{"formula": "H interstitial in amorphous In-Ga-Zn-O (In:Ga:Zn = 1:1:2)", "case": "162-atom model no. 7, EF = E_CBM, chemical potential from ½H2", "xc": "r2SCAN", "remark": "a learned potential made the glass; not checked against measurements; corrected for the glass's own relaxation", "minimum formation energy among the sites for charge +1 [eV]": -1.16}